Computed values

Crystal  Functional  Remark  Reaction enthalpy at 298 K [kJ/mol]
gas-phase silylation SiHCl3 + SiHCl3 → Si2Cl6 + H2  PW6B95-D3(BJ)//ωB97X-D3(BJ)  not checked against measurements  10.7
gas-phase reaction CH3NHCN → CH3NCN + H  r²SCAN+rVV10//PBE0-D3(BJ)  not checked against measurements  348.9
gas-phase protolysis MoOCl4 + HN(CH3)2 → MoO(N(CH3)2)Cl3 + HCl  PBE0-D3(BJ)//ωB97X-D3(BJ)  the same calculation in ωB97M-V missed its lab check on transition metals' reaction enthalpies  -41.9
gas-phase oxidative-addition pathway from Co(CO)3 + H2O to CoH(OH)(CO)3  r²SCAN-D4//ωB97X-D3(BJ)  the same calculation in ωB97M-V missed its lab check on transition metals' reaction enthalpies  18.5